{"compound": "P-3m1 Ag2F(01-11) on F-43m BP(110)", "method": "r2SCAN+rVV10", "remark": "this method failed a lab check: work of separation", "work of separation [J/m2]": 1.92}
{"compound": "two-layer CaTeO₃", "method": "r2SCAN+rVV10", "work of separation [J/m2]": 0.346, "shear stiffness [GPa/nm]": 47.5, "vertical gap between the layers' outermost atomic centres [Å]": 2.093}
{"compound": "cubic ZrB₁₂(110) grown on hexagonal WC(10-10)", "method": "r2SCAN+rVV10", "work of separation [J/m2]": 4.46, "shortest nearest-neighbor distance across the interface [Å]": 1.58, "contact potential [eV]": -0.28}
{"compound": "P213 RhSi(100) on P63/mmc Ti(10-10)", "method": "r2SCAN+rVV10", "work of separation [J/m2]": 4.04, "shortest nearest-neighbor distance across the interface [Å]": 2.44, "contact potential [eV]": 0.70}
{"compound": "rutile-type RuO₂(110) grown on face-centered cubic Pt(100)", "method": "r2SCAN+rVV10", "work of separation [J/m2]": 2.08, "shortest nearest-neighbor distance across the interface [Å]": 1.92, "contact potential [eV]": -0.35}
{"compound": "cubic CdTe(110) grown on trigonal Si₃N₄(10-10)", "method": "r2SCAN+rVV10", "work of separation [J/m2]": 1.06, "shortest nearest-neighbor distance across the interface [Å]": 2.18, "interface dipole potential [eV]": -0.23}
{"compound": "body-centered cubic Ta(110) grown on hexagonal V₂AlC(10-10)", "method": "r2SCAN+rVV10", "work of separation [J/m2]": 3.67, "shortest nearest-neighbor distance across the interface [Å]": 2.22, "contact potential [eV]": 0.66}
{"compound": "bilayer LaOI", "method": "r2SCAN+rVV10", "work of separation [J/m2]": 0.255, "shear stiffness [GPa/nm]": 18.4, "vertical gap between the layers' outermost atomic centres [Å]": 3.052}